gamma-TeO<sub>2</sub>
functional: MS2
remark: doubtful: it includes the strain energy of another functional's geometry
formation energy from the elements: -1.16 eV per atom
observed: TeO2 (P41212): formation enthalpy -322.6 kJ/mol (298 K)

C49 TiSi2 [Cmcm]
functional: r²SCAN
remark: doubtful: it includes the strain energy of another functional's geometry
formation energy from the elements: -0.54 eV per atom
observed: TiSi2 (orthorhombic, Fddd): formation enthalpy -42.9 kcal/mol